First-principles data

[r2SCAN+rVV10] bare Co(0001) surface, band of the bend of NH bonded to C and two Co (mixed with the bend of CH bonded to two C; the highest in wavenumber of 3 such; one mode per cell) at the reacting site after the step aniline → NHPh* + H* (aniline dissociates at a bond to H), in-plane cell area of 0.8 nm² (remark: the product may have lower forms): contribution of the assigned motion to the band = 52 %
[r2SCAN+rVV10] hydroxylated MgO(111), with 13.1 bridging OH per nm², band of the bend of OH bonded to three Mg (mixed with the bend of OH bonded to Hf and three Mg; the 4th highest in wavenumber of 4 such; 6 modes per cell) at the reacting site after the step O-H* + Hf(NMe2)4 → O-Hf(NMe2)3* + HNMe2, 0.9 nm² cell (remark: the product may have lower forms; less sure, as it couples to atoms that were held): contribution of the assigned motion to the band = 63 %
[r2SCAN+rVV10] a-SiO₂ terminated by OH at an areal density of 4.1 nm⁻², band of the skeletal bend at CH bonded to two C and Ru (mixed with the bend of CH bonded to two C and Ru; skeletal bend at Ru bonded to five C and two O; one mode per cell) at the reacting site before the step O-H* + O-Ru(C5H5)* → (O)2Ru* + CpH (earlier: RuCp2 binds at O-H and loses Cp as CpH), in-plane cell area of 1.5 nm² (remark: one small patch, and a learned potential made the glass): contribution of the assigned motion to the band = 44 %
[r2SCAN+rVV10] bare Ru(0001) surface, band of the rock of CH3 bonded to N (mixed with the antisymmetric N-C stretch of CH3 bonded to N; the 3rd highest in wavenumber of 4 such; one mode per cell) at the reacting site after the step Hf(NMe2)4 → Hf(NMe2)3* + NMe2*, in-plane cell area of 1.0 nm² (remark: the product may have lower forms): contribution of the assigned motion to the band = 47 %